Computed values

crystal	system	method	Wiberg index of the tin–oxygen bond to the ligand	smallest Wiberg bond order among the Sn–OH bonds	largest Sn–O(hydroxo) Wiberg bond index	lowest Wiberg index between tin and an aqua ligand	greatest Sn–O<sub>w</sub> Wiberg index among the water ligands
[Sn(H<sub>3</sub>SiO<sub>4</sub>)(OH)<sub>3</sub>(H<sub>2</sub>O)<sub>2</sub>] in aqueous solution	distorted octahedral, singlet, ligand bound by 1 O, protonated at O ×3; ligand, in any protonation state: silicate	ωB97M-V/SMD//B3LYP-D4 with no outer waters	0.53	0.56	0.62	0.27	0.28